Computed values

compound  case  functional  remark  log k upper limit (base 10, k in s⁻¹) for total one-step unimolecular decomposition at 200 °C
gaseous IrH(PF3)4  10 Pa in a N2 background of 100 Pa  unimolecular rate theory on ωB97M(2)//PBE0-D3(BJ)  the same calculation in ωB97M-V missed its lab check on main-group rates  0.8